- TiNbSi4 [Amm2], (010) surface, 7.0 Å film: PBEsol work function 4.61 eV
- GeCrTe3 [R-3], two-dimensional crystal, 1 layer: LDA (remark: doubtful: it includes the strain energy of another functional's geometry) energy of formation -0.03 eV per atom
- Cd2PI(11-20) surface [R3m], 4.3 Å film: PET-MAD-S 1.6 (machine-learned potential) surface energy 0.24 J/m²
- CaGaN [P4/nmm]: PBE lattice constant a 3.598 Å, lattice constant c 7.559 Å [experiment: a = 3.57, c = 7.558 Å (Z phase, filled θ-CuTi type)]